Bis(cyclopentadienyl)dimethylhafnium adsorbed on a full inhibitor layer of acetic acid (bound by AcOH + OH* → C2H3O2* + H2O; 3.4 per nm²), less one molecule per cell, on a-SiO2 with an OH site density of 4.1 sites/nm² (surface cell area 1.45 nm², p = 10 Pa) was studied in transition-state theory on rev-vdW-DF2//r2SCAN+rVV10 (remark: not checked against measurements; one patch of a glass that a learned potential made; the slab has a lower form; with estimated vibrations), where its common logarithm of the fraction of sites occupied by the intact molecule at equilibrium at 250 °C, disregarding reactions equals -8.1. Within transition-state theory on r2SCAN+rVV10, hexamethyldisilazane adsorbed on NH2/NH-terminated amorphous Si3N4 (4.3 NH2/nm², 4.3 NH/nm²) (surface cell area 1.16 nm², p = 10 Pa) (remark: not checked against measurements; one patch of a glass that a learned potential made; the slab has a lower form) is found to have a common logarithm of the fraction of sites occupied by the intact molecule at equilibrium at 250 °C, disregarding reactions of -7.1.